First-principles data

1. orthorhombic Ta<sub>2</sub>WTiC<sub>4</sub> (#65), neutral missing C atom (next to 2 Ta, 2 Ti and 2 W), 32-atom supercell: HSE density of states within about 0.4 eV of the Fermi level 0.256 states/eV per atom
2. TaNbW2Co6Ni6 (Imm2): r²SCAN density of states within about 0.4 eV of the Fermi level 0.680 states/eV per atom, energy of mixing from TaWCo3Ni3 and NbWCo3Ni3 in the Amm2 structure -0.026 meV/atom
3. tetragonal Ca<sub>2</sub>CoC (#122), Ti dopant on a Ca site, sublattice concentration 1/12: HSE density of states within about 0.4 eV of the Fermi level 0.444 states/eV per atom
4. monoclinic FeCoP<sub>4</sub> (#10), neutral missing Co atom, 24-atom supercell: r²SCAN density of states within about 0.4 eV of the Fermi level 0.264 states/eV per atom, spin polarisation near the Fermi level 18.36 %, net spin moment of the cell 2.301 μB, largest spin moment on one atom 0.644 μB
5. Mo2V2S3Te5 (P3m1): LDA density of states within about 0.4 eV of the Fermi level 0.428 states/eV per atom, spin polarisation near the Fermi level -14.52 %, largest spin moment on one atom 0.764 μB
6. trigonal TiSn<sub>2</sub>S<sub>6</sub> (#162): LDA (remark: doubtful: the average over energy may be far from the value at the Fermi level itself, and can even change the other way) density of states within about 0.4 eV of the Fermi level 0.288 states/eV per atom
7. tetragonal BaLaMn<sub>2</sub>S<sub>5</sub> (#123), neutral missing S atom (site 1 of 2), 36-atom supercell: r²SCAN (remark: not the ground state) density of states within about 0.4 eV of the Fermi level 0.101 states/eV per atom, spin polarisation near the Fermi level 14.64 %, net spin moment of the cell 37.99 μB, largest spin moment on one atom 4.298 μB
8. monoclinic Co<sub>5</sub>Ni<sub>3</sub>Si<sub>4</sub> (#6): LDA density of states within about 0.4 eV of the Fermi level 0.836 states/eV per atom
9. hexagonal La<sub>3</sub>HfBi<sub>5</sub> (#193), Y dopant on a La site, sublattice concentration 1/12: GGA-PBEsol density of states within about 0.4 eV of the Fermi level 0.341 states/eV per atom
10. trigonal MoVS<sub>3</sub>Se (#156), Bi dopant on a vanadium site (next to 6 S), sublattice concentration 1/6: HSE06+D3(BJ) density of states within about 0.4 eV of the Fermi level 0.066 states/eV per atom, spin polarisation near the Fermi level 20.36 %, net spin moment of the cell 4.938 μB, largest spin moment on one atom 1.071 μB
11. orthorhombic ScHfNi (#62): GGA-PBEsol density of states within about 0.4 eV of the Fermi level 0.764 states/eV per atom, shear modulus (Hill average) 39.27 GPa, Young's modulus (Hill average) 105.2 GPa, Poisson's ratio (Hill average) 0.339, longitudinal speed of sound in a polycrystal 4.317 km/s, transverse speed of sound in a polycrystal 2.128 km/s
12. tetragonal CuZnCr<sub>4</sub>S<sub>8</sub> (#119), neutral missing Cr atom, 28-atom supercell: r²SCAN density of states within about 0.4 eV of the Fermi level 0.357 states/eV per atom, spin polarisation near the Fermi level 65.47 %, net spin moment of the cell 16.16 μB, largest spin moment on one atom 2.844 μB
13. trigonal PdNi<sub>5</sub> (#164), Pt dopant on a Ni site (site 3 of 3), 20% Pt substitution: LDA (VWN) density of states within about 0.4 eV of the Fermi level 1.559 states/eV per atom, spin polarisation near the Fermi level -53.06 %, net spin moment of the cell 3.095 μB, largest spin moment on one atom 0.733 μB
14. rhombohedral Ni<sub>6</sub>ZnGa<sub>8</sub> (#148): GGA-PBEsol density of states within about 0.4 eV of the Fermi level 0.332 states/eV per atom, shear modulus (Hill average) 69.08 GPa, Young's modulus (Hill average) 178.5 GPa, elastic constant C11 225.8 GPa, elastic constant C12 105.1 GPa, elastic constant C13 80.16 GPa
15. Mg2YSi2 (P4/mmm), neutral Y vacancy, 30-atom cell: GGA-PBEsol density of states within about 0.4 eV of the Fermi level 0.315 states/eV per atom
16. monoclinic Cu<sub>2</sub>SbTe<sub>3</sub> (#9): HSE density of states within about 0.4 eV of the Fermi level 0.434 states/eV per atom
17. monoclinic TaMn<sub>2</sub>S<sub>6</sub> (#12), neutral missing S atom (next to 3 Mn), 27-atom supercell: HSE density of states within about 0.4 eV of the Fermi level 0.168 states/eV per atom, spin polarisation near the Fermi level 35.16 %, net spin moment of the cell 21.52 μB, largest spin moment on one atom 3.797 μB
18. tetragonal ScTi<sub>2</sub>Ru<sub>3</sub> (#123), neutral missing Ru atom (next to 6 Ru and 8 Ti), 54-atom supercell: optB88-vdW density of states within about 0.4 eV of the Fermi level 0.425 states/eV per atom
19. V8Au2AlSiB4 (Imm2): r2SCAN+D3(BJ) density of states within about 0.4 eV of the Fermi level 0.475 states/eV per atom, energy of mixing from V4AuAlB2 and V4AuSiB2 in the P-6m2 structure -3.300 meV/atom
20. cubic TiCu<sub>3</sub>S<sub>4</sub> (#215), neutral interstitial Cu, 32-atom supercell: r²SCAN density of states within about 0.4 eV of the Fermi level 0.644 states/eV per atom
21. WFe4Zn (F-43m), neutral Zn vacancy, 24-atom cell: HSE density of states within about 0.4 eV of the Fermi level 0.460 states/eV per atom, spin polarisation near the Fermi level -21.00 %, net spin moment of the cell 33.44 μB, largest spin moment on one atom 2.774 μB
22. MgRhSi2 (Cmcm), neutral Si vacancy, 32-atom cell: optB88-vdW density of states within about 0.4 eV of the Fermi level 0.298 states/eV per atom
23. trigonal YZr<sub>3</sub>Al<sub>8</sub> (#156), neutral missing Al atom (site 2 of 4), 36-atom supercell: r²SCAN density of states within about 0.4 eV of the Fermi level 0.534 states/eV per atom
24. SrIn4Ga3 (P4/mmm), neutral H interstitial, 32-atom cell: HSE density of states within about 0.4 eV of the Fermi level 0.293 states/eV per atom
25. rhombohedral MnCr<sub>2</sub>GeSe<sub>6</sub> (#146): optB88-vdW density of states within about 0.4 eV of the Fermi level 0.381 states/eV per atom, spin polarisation near the Fermi level 47.14 %, largest spin moment on one atom 3.512 μB
26. orthorhombic BaZn<sub>5</sub> (#63), Ga dopant on a Zn site (site 2 of 3), sublattice concentration 1/20: HSE density of states within about 0.4 eV of the Fermi level 0.302 states/eV per atom
27. hexagonal Mg<sub>3</sub>Ru<sub>3</sub>Ga<sub>2</sub>B (#189), neutral Mg antisite on the Ru site, 27-atom supercell: r²SCAN density of states within about 0.4 eV of the Fermi level 0.346 states/eV per atom
28. hexagonal YZr<sub>11</sub> (#191), neutral missing Zr atom (next to 11 Zr), 36-atom supercell: HSE density of states within about 0.4 eV of the Fermi level 0.870 states/eV per atom
29. cubic MgY<sub>2</sub>Ag (#225), neutral missing Ag atom, 32-atom supercell: HSE density of states within about 0.4 eV of the Fermi level 0.768 states/eV per atom
30. trigonal MgScSe<sub>2</sub> (#164), neutral missing Se atom (next to 6 Mg), 36-atom supercell: HSE density of states within about 0.4 eV of the Fermi level 0.314 states/eV per atom
31. rhombohedral Pt<sub>3</sub>Pd<sub>5</sub> (#166), neutral missing Pd atom (site 1 of 3), 32-atom supercell: HLE17 density of states within about 0.4 eV of the Fermi level 1.577 states/eV per atom
32. hexagonal Pd<sub>6</sub>Sn<sub>2</sub>Te (#189), neutral missing Sn atom, 27-atom supercell: r²SCAN density of states within about 0.4 eV of the Fermi level 0.321 states/eV per atom